{"compound": "triclinic InS₃", "space_group": "P1", "method": "optB86b-vdW", "mean electron mass [electron masses]": 0.40}